Simulation summary

When tetragonal CoNiCu (I4mm) is calculated with EAM (force field), the volume is 11.3 Å³/atom.
When MnFeNi6 (P4/mmm) is calculated with PET-OMat-S (machine-learned potential), the volume is 11.2 Å³/atom.